Calculated properties

HSEsol predicts that the tetragonal Al₂ZnW (100) surface in No. 119 (thickness t = 9.2 Å) has a workfunction of 4.26 eV. rev-vdW-DF2 gives a two-dimensional crystal of niobium trisulfide-I (2-layer-thick film) an ionization energy of 5.05 eV.